crystal	symmetry	theory	remark	me* [m0]
Sn3PtS3Se5	P3m1	DFT-LDA	doubtful: the gap is so narrow that the bands may be inverted	0.44